{"formula": "monoclinic intermetallic BeHg2Zn", "sg": "No. 4", "case": "ε_[001] = -0.5%, uniaxial", "xc": "DFT-PBEsol", "density of states within about 0.2 eV of the Fermi energy [states/eV per atom]": 0.279, "ΔE vs. the undeformed cell [meV per atom]": 0.074, "uniaxial stress (tension positive) [GPa]": -0.127}
{"formula": "monoclinic manganese gallium aluminum boride Mn4GaAlB4", "sg": "No. 12", "case": "+1% isotropic strain within the (010) plane", "xc": "DFT (LDA)", "density of states within about 0.2 eV of the Fermi energy [states/eV per atom]": 0.699, "spin polarization near E_F [%]": 15.24, "largest single-site spin moment (m_max) [Bohr magnetons]": 0.321}
{"formula": "rhombohedral intermetallic Ni3Pd3In2", "sg": "No. 160", "case": "at 3 gigapascals", "xc": "DFT-r2SCAN", "density of states within about 0.2 eV of the Fermi energy [states/eV per atom]": 0.626}
{"formula": "orthorhombic In3AlNSb3", "sg": "No. 25", "case": "-0.5% isotropic strain within the (001) plane", "xc": "DFT-PBE", "density of states within about 0.2 eV of the Fermi energy [states/eV per atom]": 0.222, "ΔE vs. the undeformed cell [meV per atom]": 0.313, "mean in-plane stress σ_∥ (positive = tensile) [GPa]": -0.315}
{"formula": "orthorhombic Si4C3Ge", "sg": "No. 25", "case": "at 4 gigapascals", "xc": "DFT (LDA)", "density of states within about 0.2 eV of the Fermi energy [states/eV per atom]": 0.124}
{"formula": "rhombohedral manganese iridium mercury germanide Mn2Ir4HgGe", "sg": "No. 166", "case": "+3% (0001) biaxial strain, out-of-plane dimension fixed", "xc": "DFT-PBE", "density of states within about 0.2 eV of the Fermi energy [states/eV per atom]": 0.622, "spin polarization near E_F [%]": 82.48, "largest single-site spin moment (m_max) [Bohr magnetons]": 3.542, "ΔE vs. the undeformed cell [meV per atom]": 36.84, "mean in-plane stress σ_∥ (positive = tensile) [GPa]": 12.07}
{"formula": "HfZrCN", "sg": "R3m", "xc": "DFT-PBEsol", "density of states within about 0.2 eV of the Fermi energy [states/eV per atom]": 0.239, "average Fermi velocity [10⁵ m/s]": 8.602}
{"formula": "hexagonal intermetallic CoAg3", "sg": "No. 187", "case": "+2% (0001) biaxial strain, out-of-plane dimension fixed", "xc": "DFT-PBE", "density of states within about 0.2 eV of the Fermi energy [states/eV per atom]": 0.741, "average Fermi velocity [10⁵ m/s]": 4.380, "spin polarization near E_F [%]": -58.76, "largest single-site spin moment (m_max) [Bohr magnetons]": 1.894, "mean in-plane stress σ_∥ (positive = tensile) [GPa]": 4.481}
{"formula": "rhombohedral NbMoCSi", "sg": "No. 160", "case": "-3.6% isotropic strain within the (11-20) plane", "xc": "DFT (LDA)", "density of states within about 0.2 eV of the Fermi energy [states/eV per atom]": 0.743, "average Fermi velocity [10⁵ m/s]": 3.712}
{"formula": "β-nickel monoaluminide", "xc": "DFT-r2SCAN", "density of states within about 0.2 eV of the Fermi energy [states/eV per atom]": 0.396, "average Fermi velocity [10⁵ m/s]": 7.627}
{"formula": "tetragonal In4Cl3Br", "sg": "No. 123", "case": "constrained to the Ag4Cl3Br lattice", "xc": "DFT-PBE", "density of states within about 0.2 eV of the Fermi energy [states/eV per atom]": 0.117}
{"formula": "monoclinic Se (selenium)", "sg": "No. 12", "xc": "DFT-PBE", "remark": "doubtful: the k-mesh, or the interpolation on it, may be too coarse", "density of states within about 0.2 eV of the Fermi energy [states/eV per atom]": 0.172, "average Fermi velocity [10⁵ m/s]": 5.895}
{"formula": "cubic intermetallic Hg2AuBi", "sg": "No. 216", "case": "at 3 gigapascals", "xc": "DFT-r2SCAN", "density of states within about 0.2 eV of the Fermi energy [states/eV per atom]": 0.485, "average Fermi velocity [10⁵ m/s]": 8.426}
{"formula": "tetragonal hafnium tantalum carbide HfTaC2", "sg": "No. 123", "xc": "DFT-r2SCAN", "density of states within about 0.2 eV of the Fermi energy [states/eV per atom]": 0.251, "average Fermi velocity [10⁵ m/s]": 8.515}
{"formula": "hexagonal tungsten rhenium telluride WReTe4", "sg": "No. 187", "xc": "vdW-DF-cx", "density of states within about 0.2 eV of the Fermi energy [states/eV per atom]": 0.599}
{"formula": "orthorhombic intermetallic AuCuSn2", "sg": "No. 51", "xc": "AM05", "density of states within about 0.2 eV of the Fermi energy [states/eV per atom]": 0.350}
{"formula": "monoclinic hafnium molybdenum nitride HfMo3N4", "sg": "No. 10", "case": "-1% isotropic strain within the (001) plane", "xc": "DFT-PBE", "density of states within about 0.2 eV of the Fermi energy [states/eV per atom]": 0.441, "ΔE vs. the undeformed cell [meV per atom]": 4.329, "mean in-plane stress σ_∥ (positive = tensile) [GPa]": -6.531}
{"formula": "CaAl2Si2", "sg": "P-3m1", "xc": "DFT-PBE", "density of states within about 0.2 eV of the Fermi energy [states/eV per atom]": 0.132}
{"formula": "A15 Zr3Au", "sg": "No. 223", "case": "-2% isotropic strain within the (110) plane", "xc": "DFT-r2SCAN", "density of states within about 0.2 eV of the Fermi energy [states/eV per atom]": 0.936}
{"formula": "TiAgAl2", "sg": "Fm-3m", "xc": "DFT-PBE", "density of states within about 0.2 eV of the Fermi energy [states/eV per atom]": 0.857, "average Fermi velocity [10⁵ m/s]": 2.834, "spin polarization near E_F [%]": 33.43, "largest single-site spin moment (m_max) [Bohr magnetons]": 0.547, "Drude plasma energy ħω_p averaged over directions [eV]": 3.750, "ρ_0λ averaged over transport directions [10⁻¹⁶ Ω m²]": 11.82}
{"formula": "MnNiSe2", "sg": "R3m", "case": "on the lattice of MnNiTe2", "xc": "DFT (LDA)", "density of states within about 0.2 eV of the Fermi energy [states/eV per atom]": 0.598, "average Fermi velocity [10⁵ m/s]": 2.807, "spin polarization near E_F [%]": 44.80, "largest single-site spin moment (m_max) [Bohr magnetons]": 3.013}
{"formula": "Pb2Si3Ge5", "sg": "R3m", "case": "on the lattice of Sn2Si3Ge5", "xc": "r²SCAN+rVV10", "density of states within about 0.2 eV of the Fermi energy [states/eV per atom]": 0.112}
{"formula": "1T-platinum diselenide", "xc": "r²SCAN+rVV10", "density of states within about 0.2 eV of the Fermi energy [states/eV per atom]": 0.137}
{"formula": "B1 zirconium nitride", "case": "+1% isotropic strain within the (001) plane", "xc": "DFT-PBEsol", "density of states within about 0.2 eV of the Fermi energy [states/eV per atom]": 0.333, "average Fermi velocity [10⁵ m/s]": 10.12, "ΔE vs. the undeformed cell [meV per atom]": 4.619, "mean in-plane stress σ_∥ (positive = tensile) [GPa]": 6.185}
{"formula": "trigonal SnHf2CGe2", "sg": "No. 156", "xc": "rev-vdW-DF2", "density of states within about 0.2 eV of the Fermi energy [states/eV per atom]": 0.512}
{"formula": "hexagonal ReSSe", "sg": "No. 186", "case": "at 4 gigapascals", "xc": "rev-vdW-DF2", "density of states within about 0.2 eV of the Fermi energy [states/eV per atom]": 0.708}
{"formula": "orthorhombic ytterbium scandium silicide YbScSi2", "sg": "No. 38", "case": "+1.5% isotropic strain within the (100) plane", "xc": "DFT-PBEsol", "remark": "doubtful: the average over energy may be far from the value at the Fermi level itself, and can even change the other way", "density of states within about 0.2 eV of the Fermi energy [states/eV per atom]": 1.187, "average Fermi velocity [10⁵ m/s]": 1.862}
{"formula": "niobium tungsten sulfide NbW3S8", "case": "ultrathin sheet, uniaxial Δa/a_0 = +2.4%, with a the shortest lattice vector", "xc": "DFT-PBEsol", "density of states within about 0.2 eV of the Fermi energy [states/eV per atom]": 0.285, "ΔE vs. the undeformed cell [meV per atom]": 6.255, "in-plane uniaxial stress (+ tensile, − compressive) [N/m]": 2.916}
{"formula": "Ga2B3N4As", "sg": "R3m", "case": "+2.4% biaxial strain in the (0001) plane", "xc": "DFT-PBE", "density of states within about 0.2 eV of the Fermi energy [states/eV per atom]": 0.122}
{"formula": "orthorhombic intermetallic Nb3W2Mo2", "sg": "No. 42", "case": "+1.5% isotropic strain within the (001) plane", "xc": "LAK", "density of states within about 0.2 eV of the Fermi energy [states/eV per atom]": 0.642}
{"formula": "trigonal H2CoO2", "sg": "No. 164", "case": "-1% isotropic strain within the (0001) plane", "xc": "DFT-r2SCAN", "remark": "doubtful: the average over energy may be far from the value at the Fermi level itself, and can even change the other way", "density of states within about 0.2 eV of the Fermi energy [states/eV per atom]": 0.989}
{"formula": "orthorhombic Ti2SiGe", "sg": "No. 47", "case": "+1.12% shear, axes [001] and [010]", "xc": "DFT-PBE", "density of states within about 0.2 eV of the Fermi energy [states/eV per atom]": 0.613, "ΔE vs. the undeformed cell [meV per atom]": -0.163, "shearing stress [GPa]": -0.268}